First-principles data

crystal & space group & method & remark & polycrystalline shear wave velocity [km s⁻¹] & θD from elastic constants [K] \\
\hline
Al6SO2Se6 & Imm2 & MACE-MPA-0 (machine-learned potential) & - & 2.618 & 298.6 \\
AlVO₄ & Cmcm, no. 63 & GAM & - & 4.474 & 660.1 \\
V3Cr3W2 & C2 & SevenNet-l3i5 (machine-learned potential) & - & 2.207 & 313.8 \\
Rh₂Co₅RuNi₄ & Cm, no. 8 & SevenNet-0 (machine-learned potential) & - & 2.599 & 383.6 \\
HfTiRu & Cmcm & MACE-MPA-0 (machine-learned potential) & - & 2.248 & 292.9 \\
Ti₃Au₃Zn₃Al₂Ga & P1̄, no. 2 & PET-OMAD-S (machine-learned potential) & - & 2.308 & 309.7 \\
Mg₄AgAu₅InHg & P2/m, no. 10 & PET-MAD-S 1.6 (machine-learned potential) & - & 1.337 & 170.3 \\
Pt6Ag3AuCu4 & P1 & EAM (force field) & - & 1.844 & 255.9 \\
GaAlNAs & Pmn2₁, no. 31 & DFT (PBEsol) & - & 3.454 & 459.1 \\
Lu3In3Te5Se & Cm & PET-OMAD-S (machine-learned potential) & - & 1.438 & 153.5 \\
Cd3Hg3S2Se4 & P1 & PET-OMAD-S (machine-learned potential) & - & 1.455 & 162.5 \\
Cu₂NiAu₃Ag₃In₆ & R3, no. 146 & PET-OMat-S (machine-learned potential) & - & 1.246 & 154.9 \\
CaMgAgInSe₄ & I4̄, no. 82 & r2SCAN meta-GGA & - & 1.507 & 164.8 \\
CdCuSi₂P₄ & I4̄, no. 82 & PET-OMAD-S (machine-learned potential) & - & 2.754 & 345.0 \\
In₂TiF₆ & C2/m, no. 12 & r2SCAN meta-GGA & doubtful: it relaxed to a cell whose proportions differ from the given one's by over 8% & 1.210 & 153.4 \\
CoRu₃Cu₂Al₆ & I4mm, no. 107 & PET-OMat-S (machine-learned potential) & - & 3.628 & 508.7 \\
Na₄MgSiGeSe₆ & P1, no. 1 & SevenNet-l3i5 (machine-learned potential) & - & 1.989 & 226.2 \\
MgZn5Ge3O12 & P1 & rigid-ion Morse (force field) & - & 2.645 & 375.5 \\
Sn₆SiGe₃ & R3m, no. 160 & PET-OMAD-S (machine-learned potential) & - & 2.004 & 216.0 \\
NaAgGa₂Se₄ & I4̄, no. 82 & DFT (PBEsol) & - & 1.542 & 176.2 \\
Hf₂Bi₃Sb₃ & Cm, no. 8 & r2SCAN meta-GGA & - & 1.815 & 202.2 \\
BeCd₂Hg₂S₅ & P1, no. 1 & SevenNet-0 (machine-learned potential) & - & 1.818 & 212.3 \\
Mg4Te3S & Cm & PET-OMAD-S (machine-learned potential) & - & 1.839 & 197.8 \\
HfZrTi₂As₂ & Cmcm, no. 63 & r2SCAN meta-GGA & - & 3.062 & 391.5 \\